transition-state theory on r2SCAN+rVV10 (no better than guessing on published processes) predicts that the initial uptake of bis(tert-butylimido)bis(dimethylamido)molybdenum after the inhibitor trimethoxy(propyl)silane (100 Pa; a layer with a one-molecule gap in each cell wherever it stays) on bare TiN(100) versus amorphous SiO2 with 4.1 OH per nm² (precursor at 10 Pa) (remark: this method missed its lab check on sticking probabilities; first steps on ideal surfaces, not a film's selectivity; one patch of a glass that a learned potential made; the slab has a lower form; this approach missed its lab check on selectivity; uptake on SiO2 may be too high; uptake on TiN(100) may be too high) has a log₁₀ of the uptake selectivity ratio, TiN(100) over SiO2, at 250 °C of 0.0 and a log₁₀ of the uptake selectivity ratio, TiN(100) over SiO2, at 350 °C of 0.0.